Crystal	Symmetry	Functional	States at Fermi level with spin-orbit coupling [per eV per atom]
In₃Pt₁₂Rh	P4/mmm	r2SCAN	0.76